First-principles data

We ran r2SCAN meta-GGA on the N–Si complex (N_{P}–Si_{In}) in zinc blende InP [#216] (net charge +1 e) (remark: such values missed their lab check, which had only other elements; one k-point can split like atoms by about 0.3 eV) and found that its initial-state chemical shift of the P 2p binding energy with respect to the defect-free host, averaged over 3 atoms located 2.8 Å from the center of the defect is 0.58 eV, its initial-state chemical shift of the In 3d binding energy with respect to the defect-free host, averaged over 3 atoms located 2.9 Å from the center of the defect is 0.81 eV, its initial-state chemical shift of the P 2p binding energy with respect to the defect-free host, averaged over 6 atoms located 4.3 Å from the center of the defect is 0.21 eV, its initial-state chemical shift of the In 3d binding energy with respect to the defect-free host, averaged over 2 atoms located 4.3 Å from the center of the defect is 0.26 eV and its initial-state chemical shift of the In 3d binding energy with respect to the defect-free host, averaged over 2 atoms located 5.1 Å from the center of the defect is 0.41 eV.

When Zn on Ga's site in zinc-blende GaP [F-43m] (charge -1) is calculated with r2SCAN meta-GGA (remark: such values missed their lab check, which had only other elements; one k-point can split like atoms by about 0.3 eV), the initial-state chemical shift of the P 2p binding energy with respect to the defect-free host, averaged over 4 atoms located 2.3 Å from the center of the defect is -0.65 eV and the initial-state chemical shift of the Ga 2p binding energy with respect to the defect-free host, averaged over 11 atoms located 3.8 Å from the center of the defect is -0.35 eV.